BEEF-vdW on rescaled rev-vdW-DF2 geometries predicts that one P atom filling a single Si vacancy 5.1 Å beneath the Si/Ti-terminated (0001) facet of Ti5Si3 (remark: the same calculation in rev-vdW-DF2 missed its lab check on pure metals) has a substitution energy (P taken from gaseous PH3 minus 3/2 H2, Si returned to solid Si) of -1.12 eV.
r2SCAN+rVV10 on rescaled rev-vdW-DF2 geometries gives B in place of one Si atom in the top plane of the Si-terminated C49-TiSi2(021) surface (axes a < c < b) (remark: the same calculation in rev-vdW-DF2 missed its lab check on pure metals; the real surface would probably be partly covered by its own adatoms) a substitution energy (B taken from gaseous BH3 minus 3/2 H2, Si returned to solid Si) of 0.02 eV and a segregation energy (from the like site 5.4 Å deep, negative if this site is favored) of 0.58 eV.
BEEF-vdW on rescaled rev-vdW-DF2 geometries gives one Ti atom in Ru(0001) (substitutional site, top surface layer) (remark: the same calculation in rev-vdW-DF2 missed its lab check on pure metals) a substitution energy (Ti taken from solid Ti, Ru returned to solid Ru) of -1.37 eV and a segregation energy (from the like site 4.2 Å deep, negative if this site is favored) of -0.39 eV.
rev-vdW-DF2 predicts that Cl in place of one Ni atom 0.5 Å below the Ni/Si-terminated NiSi(111) surface (axes b < a < c, Cl relaxes off the site) (remark: this method missed its lab check on pure metals; metastable, as the impurity lies lower away from the site) has a substitution energy (Cl taken from gaseous HCl minus ½ H2, Ni returned to ferromagnetic solid Ni) of 0.52 eV.
rev-vdW-DF2 predicts that substitutional Pt at the Mo site 2.4 Å below the Si-terminated Mo3Si(110) surface (remark: this method missed its lab check on pure metals) has a substitution energy (Pt taken from solid Pt, Mo returned to solid Mo) of 0.66 eV and a segregation energy (from the like site 4.1 Å deep, negative if this site is favored) of -0.43 eV.
r2SCAN+rVV10 on rescaled rev-vdW-DF2 geometries gives I in place of one Nb atom in the top plane of the Nb(110) surface (I relaxes off the site) (remark: the same calculation in rev-vdW-DF2 missed its lab check on pure metals) a substitution energy (I taken from gaseous HI minus ½ H2, Nb returned to solid Nb) of -1.87 eV and a segregation energy (from the like site 4.6 Å deep, negative if this site is favored) of -2.75 eV.
RPBE on r2SCAN geometries predicts that Al substituted at the Ta position in non-crystalline TaB2 (mean value over the sites sampled) (remark: not checked against measurements; a learned potential made the glass) has a substitution energy (against bulk Al and bulk Ta) of 1.60 eV.
rev-vdW-DF2 gives substitutional Mo at the Co site 2.1 Å below the Al/Co-terminated CoAl(110) surface (remark: this method missed its lab check on pure metals) a substitution energy (Mo taken from solid Mo, Co returned to ferromagnetic solid Co) of 1.69 eV and a segregation energy (from the like site 4.1 Å deep, negative if this site is favored) of -0.71 eV.
rev-vdW-DF2 gives WSi2(112) (tetragonal, Si termination) with Cl on one top-plane Si site (Cl shifts off the site during geometry optimization) (remark: this method missed its lab check on pure metals; metastable, as the impurity lies lower away from the site) a substitution energy (Cl taken from gaseous HCl minus ½ H2, Si returned to solid Si) of -0.52 eV and a segregation energy (from the like site 4.4 Å deep, negative if this site is favored) of -4.27 eV.
DFT-r2SCAN gives Ag substituted at the Ta position in non-crystalline TaN (mean value over the sites sampled) (remark: not checked against measurements; a learned potential made the glass) a substitution energy (against bulk Ag and bulk Ta) of 3.16 eV.
RPBE on rescaled rev-vdW-DF2 geometries predicts that one Ni atom filling a single Al vacancy 2.2 Å beneath the Al/Ir-terminated (110) facet of IrAl (remark: the same calculation in rev-vdW-DF2 missed its lab check on pure metals) has a substitution energy (Ni taken from ferromagnetic solid Ni, Al returned to solid Al) of 2.23 eV and a segregation energy (from the like site 4.4 Å deep, negative if this site is favored) of -0.04 eV.
DFT-r2SCAN predicts that Ru substituted at the W position in non-crystalline W50Si20N30 (mean value over the sites sampled) (remark: not checked against measurements; a learned potential made the glass) has a substitution energy (against bulk Ru and bulk W) of 0.28 eV.
r2SCAN+rVV10 on rescaled rev-vdW-DF2 geometries gives Hf-substituted NiAl(110) (one Al replaced in the terminating Al/Ni plane) (remark: the same calculation in rev-vdW-DF2 missed its lab check on pure metals) a substitution energy (Hf taken from solid Hf, Al returned to solid Al) of 0.30 eV and a segregation energy (from the like site 4.2 Å deep, negative if this site is favored) of -0.60 eV.
RPBE on rescaled rev-vdW-DF2 geometries gives a substitutional Cl impurity at a lattice site 3.7 Å beneath the (110) surface of Cu (remark: the same calculation in rev-vdW-DF2 missed its lab check on pure metals) a substitution energy (Cl taken from gaseous HCl minus ½ H2, Cu returned to solid Cu) of 2.62 eV.
rev-vdW-DF2 gives substitutional Ti at the Nb site 4.1 Å below the Si-terminated NbSi2(10-12) surface (remark: this method missed its lab check on pure metals) a substitution energy (Ti taken from solid Ti, Nb returned to solid Nb) of 0.04 eV.
rev-vdW-DF2 gives N_Mo in MoSi2(10-11) (hexagonal, Si termination, site depth 4.6 Å) (N shifts off the site during geometry optimization) (remark: this method missed its lab check on pure metals) a substitution energy (N taken from gaseous NH3 minus 3/2 H2, Mo returned to solid Mo) of 4.25 eV.
rev-vdW-DF2 gives Nb in place of one Al atom 4.9 Å below the Al/Sc-terminated Al3Sc(111) surface (remark: this method missed its lab check on pure metals) a substitution energy (Nb taken from solid Nb, Al returned to solid Al) of 1.18 eV.
rev-vdW-DF2 gives Cu replacing one Si atom at a depth of 3.5 Å in Ni-terminated δ-Ni2Si(100) (axes chosen so that b < a < c) (remark: this method missed its lab check on pure metals; the clean slab may be magnetic) a substitution energy (Cu taken from solid Cu, Si returned to solid Si) of 1.69 eV.
rev-vdW-DF2 gives a substitutional Al impurity at a lattice site 3.0 Å beneath the (100) surface of Mo (remark: this method missed its lab check on pure metals) a substitution energy (Al taken from solid Al, Mo returned to solid Mo) of -0.64 eV and a segregation energy (from the like site 4.6 Å deep, negative if this site is favored) of -0.54 eV.
RPBE on rescaled rev-vdW-DF2 geometries predicts that substitutional B at the Pt site 1.0 Å below the Si-terminated PtSi(011) surface (axes chosen so that b < a < c) (remark: the same calculation in rev-vdW-DF2 missed its lab check on pure metals; a host atom moved far off its site) has a substitution energy (B taken from gaseous BH3 minus 3/2 H2, Pt returned to solid Pt) of 1.55 eV and a segregation energy (from the like site 4.0 Å deep, negative if this site is favored) of -0.11 eV.
r2SCAN+rVV10 on rescaled rev-vdW-DF2 geometries gives substitutional P at the Ti site 1.3 Å below the Al-terminated Al3Ti(110) surface (P shifts off the site during geometry optimization) (remark: the same calculation in rev-vdW-DF2 missed its lab check on pure metals) a substitution energy (P taken from gaseous PH3 minus 3/2 H2, Ti returned to solid Ti) of 2.00 eV and a segregation energy (from the like site 4.0 Å deep, negative if this site is favored) of 0.17 eV.
PBEsol on r2SCAN geometries gives Ir substituted at the Nb position in non-crystalline Ni60Nb40 (mean value over the sites sampled) (remark: not checked against measurements; a learned potential made the glass; only 2 sites gave a value) a substitution energy (against bulk Ir and bulk Nb) of -0.42 eV.
r2SCAN+rVV10 on rescaled rev-vdW-DF2 geometries gives substitutional C at a lattice site 4.6 Å below the stepped Ir(211) surface (C shifts off the site during geometry optimization) (remark: the same calculation in rev-vdW-DF2 missed its lab check on pure metals) a substitution energy (C taken from gaseous CH4 minus 2 H2, Ir returned to solid Ir) of 4.46 eV.
DFT-r2SCAN predicts that P on Ta's site in amorphous Ta36Si14N50 (mean over sites) (remark: not checked against measurements; a learned potential made the glass; only 1 site gave a value) has a substitution energy (against bulk P and bulk Ta) of 2.03 eV.
BEEF-vdW on rescaled rev-vdW-DF2 geometries predicts that one In atom replacing one Si atom 2.7 Å under the Si-terminated (011) face of IrSi (axes chosen so that b < a < c) (remark: the same calculation in rev-vdW-DF2 missed its lab check on pure metals) has a substitution energy (In taken from gaseous InH3 minus 3/2 H2, Si returned to solid Si) of -0.05 eV.
RPBE on rescaled rev-vdW-DF2 geometries gives one Sb atom replacing one Si atom 4.2 Å under the Si-terminated (10-12) face of TaSi2 (remark: the same calculation in rev-vdW-DF2 missed its lab check on pure metals) a substitution energy (Sb taken from gaseous SbH3 minus 3/2 H2, Si returned to solid Si) of 0.75 eV.
r2SCAN+rVV10 on rescaled rev-vdW-DF2 geometries predicts that W in place of one Ti atom 2.2 Å below the TiN(100) surface (remark: the same calculation in rev-vdW-DF2 missed its lab check on pure metals) has a substitution energy (W taken from solid W, Ti returned to solid Ti) of 3.74 eV and a segregation energy (from the like site 4.2 Å deep, negative if this site is favored) of -0.20 eV.
RPBE on rescaled rev-vdW-DF2 geometries gives Ge in place of one Al atom 5.5 Å below the Al-terminated γ-TiAl(110) surface (indices of the four-atom cell) (remark: the same calculation in rev-vdW-DF2 missed its lab check on pure metals) a substitution energy (Ge taken from solid Ge, Al returned to solid Al) of -0.15 eV.
rev-vdW-DF2 gives one Ni atom in Pd(100) (substitutional site, top surface layer) (remark: this method missed its lab check on pure metals; magnetic, but relaxed without spin) a substitution energy (Ni taken from ferromagnetic solid Ni, Pd returned to solid Pd) of 0.33 eV.
RPBE on r2SCAN geometries predicts that Ru substituted at the Cu position in non-crystalline Cu50Zr50 (mean value over the sites sampled) (remark: not checked against measurements; a learned potential made the glass) has a substitution energy (against bulk Ru and bulk Cu) of -0.60 eV.
rev-vdW-DF2 predicts that N in place of one W atom 1.5 Å below the W(100) surface (N relaxes off the site) (remark: this method missed its lab check on pure metals; metastable, as a structure with a displaced host atom lies over 1 eV lower) has a substitution energy (N taken from gaseous NH3 minus 3/2 H2, W returned to solid W) of 0.22 eV and a segregation energy (from the like site 4.6 Å deep, negative if this site is favored) of -2.55 eV.
BEEF-vdW on rescaled rev-vdW-DF2 geometries predicts that Si in place of one Al atom in the top plane of the Al-terminated θ-CuAl2(001) surface (remark: the same calculation in rev-vdW-DF2 missed its lab check on pure metals) has a substitution energy (Si taken from solid Si, Al returned to solid Al) of 0.25 eV and a segregation energy (from the like site 4.7 Å deep, negative if this site is favored) of -0.30 eV.